When MgMn2SnO6 [R3] is calculated with r²SCAN+U, the rigidity modulus is 77.8 GPa, the Young's modulus is 202 GPa, the transverse contraction ratio is 0.30, the mass per unit volume is 5.35 g/cc, the bulk modulus −V(∂P/∂V) is 168 GPa and the Ranganathan–Ostoja-Starzewski anisotropy index is 0.17.
When Sr3InAlSi2 [Imm2] is calculated with r2SCAN meta-GGA, the average Bader volume of Sr is 21.9 Å3, the average Bader volume of In is 34.2 Å3, the average Bader volume of Al is 18.9 Å3 and the average Bader volume of Si is 42.2 Å3.
When Sc3Nb [I4/mmm] is calculated with r2SCAN meta-GGA, the cell volume per atom is 22.2 Å³/atom.
When the 119Sn Mössbauer spectrum of Ca2Rh3AuSn4 [P-4m2] is calculated with r2SCAN meta-GGA, the average Mössbauer isomer shift (IS) referenced to CaSnO3 or SnO2 is 1.70 mm/s.